Simulation summary

When Ni5Ge (Cmmm) is calculated with r²SCAN, the shear modulus G is 88 GPa and the elastic modulus (E) is 233 GPa.
We ran r²SCAN on the intermetallic MgAg<sub>3</sub>Al (121) surface (P2<sub>1</sub>/c, No. 14) and found that its γ<sub>surf</sub> is 0.94 J/m^2.